gas-phase dissociative electron attachment e⁻ + HfH(NMe2) → HfH⁻ + NMe2; PBE0-D3(BJ)//ωB97X-D3(BJ) (remark: not checked against measurements; the spin-orbit correction may lower a closed shell slightly too much); 0 K thermochemical threshold energy 3.62 eV
freestanding (111)-oriented HfO2 thin film 5 cation layers thick, cut from the ferroelectric orthorhombic Pca2_1 phase, polar axis c, at -3% biaxial strain, bare, faces named by its polarization as cut; r²SCAN+rVV10 (remark: not checked against measurements); σxx of the identically strained bulk (x ∥ 6.89 Å in-plane lattice vector, tensile > 0) -13.88 GPa; in-plane stress perpendicular to the 6.89 Å cell edge in the bulk crystal at the same strain (tensile positive) -15.97 GPa; magnitude of σxy in the identically strained bulk (x along the 6.89 Å cell edge, y in-plane) 1.22 GPa
Si(CH3)2(CHCH2)/Cu(111) adsorption system; rev-vdW-DF2 (remark: this method missed its lab check); formation energy relative to CH4(g), SiH4(g) and H2(g) 2.07 eV
interstitial F in amorphous In-Zn oxide (In:Zn = 5:1), at a site where it rests at charge -1 as a fluoride ion, with F bonded to In at 2.19 Å, In at 2.25 Å, In at 2.34 Å, Fermi level at the conduction band minimum, against ½F2; HSE06 (remark: a learned potential made the glass; not checked against measurements; one site in one model); defect formation energy E^f[X^q] for q = -1 -2.60 eV
amorphous InGaZnO4 of low density (5.53 g/cm³), O atom (neighbours Zn at 2.05 Å (which has 4 O), In at 2.12 Å (5 O), In at 2.18 Å (3 O), In at 2.22 Å (6 O); 2.9 Å from the defect) at an O vacancy holding one H (charge 0; as H on metal; the missing O was bonded to 3 In and 1 Ga; nearest metals Ga at 1.9 Å, In at 2.3 Å, In at 2.5 Å, In at 2.8 Å and In at 2.9 Å); r²SCAN (remark: not checked against measurements; a learned potential made the glass; this form is never the stable one in HSE06); ¹⁷O isotropic hyperfine coupling constant -47.3 MHz; oxygen-17 principal hyperfine parameter A of smallest magnitude -35.2 MHz; principal value of A(¹⁷O) with the second-largest magnitude -35.3 MHz; oxygen-17 principal hyperfine parameter A of largest magnitude -71.5 MHz
amorphous phase of In-Ga-Zn-O with 4:2:3 cation stoichiometry, O atom (bonded to 2 In and 1 Ga at 1.81 to 2.08 Å), defect-free, quenched sample 1; r²SCAN (remark: such values missed their lab check; a learned potential made the glass); ¹⁷O quadrupole coupling constant (C_Q) 5.09 MHz; electric-field-gradient (EFG) asymmetry η 0.29
β-Ga2O3, Cl on the O site, threefold (two octahedral Ga neighbors) O site, charge +1; r²SCAN; off-center displacement of Cl 0.36 angstrom
gaseous IrH(acac)Cl, acac: acetylacetonate; PW6B95-D3(BJ)//ωB97X-D3(BJ); singlet–triplet energy difference (triplet minus singlet) 32.5 kJ mol⁻¹
wurtzite GaN with Ca on 16.7% of the cation sites and Nb on 8.33% of the cation sites, stress-free, one quasi-random Ga36Ca8Nb4N48 cell, single domain; LDA (remark: not checked against measurements); e33 1.19 C/m2; e31 -0.46 C/m2; e15 -0.33 C/m2; e31,f -0.99 C/m2
polar o-HfO2 with 6.25% of the cations replaced by Ba and 3.12% of the O sites left vacant as compensation, stress-free, one quasi-random Hf30Ba2O62 cell; HSE06; average clamped static dielectric constant 22.0; ε11^S (static, a = long axis) 20.6; low-frequency dielectric constant along [010], clamped cell 21.9; static dielectric constant parallel to the polarization axis c at constant strain 23.7
amorphous SiO2 with 4.1 OH/nm², reaction O-H* + AlMe2(OiPr) → O-AlMe(OiPr)* + CH4 (AlMe2(OiPr) = isopropoxodimethylaluminium) at a full inhibitor layer of acetic acid (bound by AcOH + OH* → C2H3O2* + H2O; 3.4 per nm²), 1.45 nm² cell, gas at 10 Pa; transition-state theory on rev-vdW-DF2//r²SCAN+rVV10 (remark: not checked against measurements; an unconfirmed saddle; one patch of a glass that a learned potential made; the separated products may be too high; the slab has a lower form; with estimated vibrations); base-10 logarithm of the per-site net rate in s⁻¹ at 150 °C, assuming no competing reactions -0.9; base-10 logarithm of the per-site net rate in s⁻¹ at 250 °C, assuming no competing reactions -1.3; base-10 logarithm of the per-site net rate in s⁻¹ at 350 °C, assuming no competing reactions -1.5
dissociation of gaseous PF2Cl⁺ into PFCl and F⁺; ωB97M-V//ωB97X-D3(BJ) (remark: not checked against measurements); dissociation energy D_0 12.09 eV
Si(001)–Si4O5N2 interface, Si dangling bond (backed by three Si, a model of the Pb1 centre) (charge 0; spin moment 1 μB; 1.1 Å into the Si from the interface; nearest its centre are Si at 0.0 Å, Si at 2.3 Å and Si at 2.3 Å) in a stack; PBEsol on HSE06 geometries (remark: atoms' shifts narrowly missed their lab check; one small model of the interface); defect-induced initial-state Si 2p CLS of a single atom at 4.0 Å from the centre of the defect 0.00 eV; defect-induced initial-state O 1s CLS of a single atom at 4.0 Å from the centre of the defect 0.00 eV
gas-phase reaction [Y(NMe2)3]2 → 2 Y(NMe2)3; ωB97M(2)//PBE0-D3(BJ) (remark: not checked against measurements); ΔH_diss(298 K) 249.7 kJ mol⁻¹
diffusion of the Si vacancy along the Σ5 (310)[001] symmetric tilt grain boundary in fluorite CoSi2; r²SCAN (remark: not checked against measurements); ΔEm ([001]) 1.83 eV; ΔEm ([1-30]) 2.36 eV; lowest-direction migration energy relative to bulk -0.08 eV; migration barrier in the easiest direction minus the bulk's, plus the segregation energy -1.89 eV
GaP in F-43m, Sn on P's site at the coherent twin boundary on (111), a rotation twin, charge -1; r²SCAN (VASP); net atomic charge of Sn from Bader analysis, site nearest the fault plane -0.1 e; minimum Sn–Ga separation for the site nearest the fault plane 2.502 angstrom; distance of the Sn atom from its nominal position when occupying the site nearest the fault plane 0.01 angstrom; tin Bader net charge away from the fault (bulk-like site) -0.1 e; shortest Sn–Ga bond length far from the fault 2.500 angstrom; off-center displacement of Sn far from the fault 0.00 angstrom